| Formula | Symmetry | Method | Volume [Å³ per atom] |
|---|---|---|---|
| Ba2 Ce1 O6 Ti1 | Fm3̄m, no. 225 | PBEsol | 14.6 |